[HISS] 3C-SiC [F-43m], Mn on Si's site, net spin 4 μB at charge -1 and 5 μB at charge -2 (remark: this method missed its lab check): E(2−/−) - E_VBM = 2.27 eV, E_CBM - E(2−/−) = 0.48 eV
[hybrid DFT (HSE06)] rutile tin(IV) oxide, F-In pair (FO–InSn), lowest-energy configuration for each charge state (remark: not checked against measurements): E(0/+) - E_VBM = 0.25 eV, pressure coefficient of the (+1/0) charge transition level with respect to the valence band edge = -7 meV/GPa, d[EC − ε(+1/0)]/dP = 62 meV/GPa
[r2SCAN with HSE06 band edges] YAG (yttrium aluminium garnet), Ni interstitial (Ni_{i}) (remark: a lower state may be missing; less sure for a partly filled d or f shell; an unsure finite-size correction; the carriers may be the host's own; a charge may not be stable; the host's gap may be too narrow): E(3+/4+) - E_VBM = 0.40 eV, E_CBM - E(3+/4+) = 5.85 eV
[hybrid DFT (HSE06)] hexagonal lanthanum sesquioxide, Al-Ge pair (AlLa–GeLa), lowest-energy configuration for each charge state (remark: its two charges lie on unlike sites or axes; not checked against measurements): E(3−/−) - E_VBM = 4.47 eV
[DD-PBE0 on r2SCAN geometries] amorphous As2Se3 with one added Ni atom, average of the lowest-energy sites of the cells (remark: not checked against measurements; a learned potential made the glass; the guest binds to a flaw of the glass in some cells): E(+/2+) - E_VBM = 0.30 eV, E(0/+) - E_VBM = 0.66 eV, acceptor ionization energy (−/0) = 1.40 eV
[DD-r2SCAN] rutile titanium(IV) oxide [P42/mnm, No. 136], Pt atom occupying a Ti lattice site (PtTi), total magnetic moment 0 μB for q = 0 and 1 μB for q = -1 (remark: depends on the cell's size): acceptor ionization energy (−/0) = 2.85 eV, E_CBM - E(−/0) = 0.63 eV
[r2SCAN with HSE06 band edges] rhombohedral YOF [R-3m], interstitial Cr (remark: a lower state may be missing; less sure for a partly filled d or f shell; an unsure finite-size correction; the carriers may be the host's own; a charge may not be stable; the host's gap may be too narrow): E(3+/4+) - E_VBM = 0.56 eV, E_CBM - E(3+/4+) = 6.08 eV
[DFT (r2SCAN)] an extra Ga atom in amorphous SiOₓ with x = 1.75, mean over cells' lowest sites (remark: not checked against measurements; the glass is a bond-switching model): E(0/+) - E_VBM = 2.92 eV
[DFT (r2SCAN)] indium gallium zinc oxide [P2/m, No. 10], Al-vacancy pair (AlGa–VZn), ordered cation arrangement, net magnetization 0 μB (q = 0), 1 μB (q = -1), local-minimum rather than ground-state structure for q = 0 (remark: one charge is never the lowest (negative U); may be a broken-symmetry spin state; this method missed its lab check): acceptor ionization energy (−/0) = 0.09 eV, E_CBM - E(−/0) = 1.70 eV
[hybrid DFT (HSE06)] beta-gallium sesquioxide [C2/m, No. 12], Al-vacancy pair (AlGa–VO), 6 O around the Ga site (mean 2.00 Å) and 4 Ga around the O site (mean 2.01 Å), M = 0 μ_B for charge +2, 1 μ_B for charge +1, charge +1 in its metastable form (remark: one charge is never the lowest (negative U); it has rearranged away from the named sites; the pair isn't bound at some charges): E(+/2+) - E_VBM = 3.92 eV, E_CBM - E(+/2+) = 0.29 eV
[DD-r2SCAN] wurtzite AlN [P63mc], Be on Al's site next to Y on Al's site, in its lowest form at each charge (remark: its two charges lie on unlike sites or axes; not checked against measurements): acceptor ionization energy (−/0) = 1.67 eV, pressure coefficient of the (0/-1) charge transition level with respect to the valence band edge = 10 meV/GPa, d[EC − ε(0/-1)]/dP = 34 meV/GPa
[r2SCAN with HSE06 band edges] ferroelectric lithium metatantalate [R3c, No. 161], Cu atom occupying a Ta lattice site (CuTa) (remark: less sure for a partly filled d or f shell; the carriers may be the host's own; a charge may not be stable; the host's gap is unsure; this method missed its lab check): E(3+/4+) - E_VBM = 0.60 eV, E_CBM - E(3+/4+) = 4.84 eV